Ru3NiGeSi3 (Pm), in the unit cell of Pt3NiGeSi3 by GGA-PBEsol → electronic density of states near the Fermi level (within about 0.2 eV) 0.765 states/eV per atom
Zr2NbWC4 (C2/m), ε_[100] = +1.2%, uniaxial by GGA-PBEsol → electronic density of states near the Fermi level (within about 0.2 eV) 0.316 states/eV per atom, E(ε) − E(0) 2.180 meV atom⁻¹, stress along the uniaxial loading direction (positive for tension) 5.256 GPa
TiCu (R-3m) by LDA → electronic density of states near the Fermi level (within about 0.2 eV) 1.114 states/eV per atom
CoIr3Ge2Si2 (P4mm) by GGA-PBEsol → electronic density of states near the Fermi level (within about 0.2 eV) 0.818 states/eV per atom, spin polarization near the Fermi level -24.05 %, maximum site-projected spin moment 0.644 Bohr magnetons
MoCo2Al (Fm-3m), ε_[001] = -3%, uniaxial by GGA-PBE → electronic density of states near the Fermi level (within about 0.2 eV) 0.935 states/eV per atom, mean Fermi speed 2.346 10⁵ m/s, spin polarization near the Fermi level 11.95 %, maximum site-projected spin moment 1.094 Bohr magnetons
NbMo3 (Cmmm), ε_[010] = -2%, uniaxial by SCAN → electronic density of states near the Fermi level (within about 0.2 eV) 0.480 states/eV per atom, mean Fermi speed 7.443 10⁵ m/s
rutile NbO2 by BLYP → electronic density of states near the Fermi level (within about 0.2 eV) 0.567 states/eV per atom
Hf4TiSi5 (Immm) by WC → electronic density of states near the Fermi level (within about 0.2 eV) 0.262 states/eV per atom
MoReTe4 (P-6m2) by vdW-DF → electronic density of states near the Fermi level (within about 0.2 eV) 0.635 states/eV per atom
YPbPS (P4/mmm), -1.2% biaxial strain in the (001) plane by GGA-PBE (remark: doubtful) → electronic density of states near the Fermi level (within about 0.2 eV) 0.050 states/eV per atom
rock-salt TiC (Fm-3m), -0.75% biaxial strain in the (001) plane by GGA-PBEsol → electronic density of states near the Fermi level (within about 0.2 eV) 0.149 states/eV per atom, E(ε) − E(0) 2.202 meV atom⁻¹, direction-averaged in-plane stress σip (positive for tension) -4.785 GPa
SrCo2ZrO6 (P4/mmm), P = 3 GPa by GGA-PBE (remark: doubtful) → electronic density of states near the Fermi level (within about 0.2 eV) 0.346 states/eV per atom
Mn3Fe2Ni5 (P4/mmm) by WC → electronic density of states near the Fermi level (within about 0.2 eV) 0.952 states/eV per atom, spin polarization near the Fermi level -63.97 %, maximum site-projected spin moment 3.521 Bohr magnetons
RuH3 (R-3c), P = 12 GPa by GGA-PBE → electronic density of states near the Fermi level (within about 0.2 eV) 0.218 states/eV per atom, maximum site-projected spin moment 0.000 Bohr magnetons
YBaCuFeO5 (P4mm) by GGA-PBEsol → electronic density of states near the Fermi level (within about 0.2 eV) 0.249 states/eV per atom, spin polarization near the Fermi level -10.69 %, maximum site-projected spin moment 3.464 Bohr magnetons
WMoN (R3m), P = 4.5 GPa by r²SCAN → electronic density of states near the Fermi level (within about 0.2 eV) 0.520 states/eV per atom, mean Fermi speed 4.047 10⁵ m/s
Ta2Nb3C5 (Immm), ε_[100] = +1.5%, uniaxial by MS2 → electronic density of states near the Fermi level (within about 0.2 eV) 0.346 states/eV per atom
Sn2CGe (P-4m2) by PBEsol+SOC → electronic density of states near the Fermi level (within about 0.2 eV) 0.171 states/eV per atom, mean Fermi speed 3.617 10⁵ m/s
Ba (Fm-3m) by GGA-PBEsol → electronic density of states near the Fermi level (within about 0.2 eV) 1.668 states/eV per atom, GH 4.75 GPa, E_Hill 12.04 GPa, C11 10.24 GPa, C12 7.75 GPa, C44 10.60 GPa [measured: Ba (BCC, Im-3m): Young's modulus = 12.4 GPa (298 K); Ba (bcc, Im-3m): shear modulus = 4.9 GPa]
C15 YIr2, -0.5% (001) biaxial strain by PBE+rVV10L → electronic density of states near the Fermi level (within about 0.2 eV) 0.603 states/eV per atom
MoCoSi (F-43m), on the lattice of HfCoSi by GGA-PBEsol → electronic density of states near the Fermi level (within about 0.2 eV) 1.379 states/eV per atom, mean Fermi speed 1.591 10⁵ m/s, maximum site-projected spin moment 0.447 Bohr magnetons, orientationally averaged unscreened plasma frequency 3.039 eV, directionally averaged resistivity–mean free path product 12.13 10⁻¹⁶ Ω m²
SrPd2Ge2 (I4/mmm), in the unit cell of SrNi2Ge2 by GGA-PBEsol → electronic density of states near the Fermi level (within about 0.2 eV) 0.600 states/eV per atom
PtSn4 (Ccce) by GGA-PBEsol → electronic density of states near the Fermi level (within about 0.2 eV) 0.344 states/eV per atom
rocksalt ZnS by PBE+D3(BJ) (remark: doubtful) → electronic density of states near the Fermi level (within about 0.2 eV) 0.119 states/eV per atom
Au2Ag3In3 (Pmm2), ε_[100] = -3%, uniaxial by GGA-PBEsol → electronic density of states near the Fermi level (within about 0.2 eV) 0.278 states/eV per atom, stress along the uniaxial loading direction (positive for tension) -1.536 GPa
fcc Ag by GGA-PBEsol → electronic density of states near the Fermi level (within about 0.2 eV) 0.262 states/eV per atom, mean Fermi speed 14.19 10⁵ m/s, GH 36.09 GPa, E_Hill 98.38 GPa, VRH Poisson's ratio 0.363, polycrystalline longitudinal elastic wave velocity vl 3.949 km s⁻¹ [measured: shear modulus = 29 GPa (fcc), Young's modulus = 83 GPa (fcc), Poisson's ratio = 0.37 (fcc), longitudinal speed of sound = 3.65 km/s (isotropic)]
CoPdGe2 (Pmn2_1), ε_[100] = +1.5%, uniaxial by LDA → electronic density of states near the Fermi level (within about 0.2 eV) 0.378 states/eV per atom, E(ε) − E(0) 0.478 meV atom⁻¹, stress along the uniaxial loading direction (positive for tension) 0.944 GPa
LiAc4HgGe2 (R-3m), ε_[0001] = +3%, uniaxial by rev-vdW-DF2 → electronic density of states near the Fermi level (within about 0.2 eV) 0.993 states/eV per atom
WMoGeSi3 (P4mm), +2% (001) biaxial strain by GGA-PBEsol → electronic density of states near the Fermi level (within about 0.2 eV) 0.111 states/eV per atom
Ru2Ni2Cu (C2/m), -0.8% (100) biaxial strain by GGA-PBEsol → electronic density of states near the Fermi level (within about 0.2 eV) 1.141 states/eV per atom, E(ε) − E(0) 1.989 meV atom⁻¹, direction-averaged in-plane stress σip (positive for tension) -3.358 GPa
ZrWN2 (P4/mmm) by GGA-PBE → electronic density of states near the Fermi level (within about 0.2 eV) 0.533 states/eV per atom, mean Fermi speed 5.947 10⁵ m/s
HfZrN2 (Pmmn), -2% (001) biaxial strain by GGA-PBEsol → electronic density of states near the Fermi level (within about 0.2 eV) 0.235 states/eV per atom, E(ε) − E(0) 18.22 meV atom⁻¹, direction-averaged in-plane stress σip (positive for tension) -13.01 GPa